Q: What does SevenNet-l3i5 (machine-learned potential) give for MnCoBi4 in P2/m, #10 (remark: doubtful: it relaxed to a cell whose proportions differ from the given one's by over 8%)?
A: The cell volume per atom is 24.8 Å^3/atom.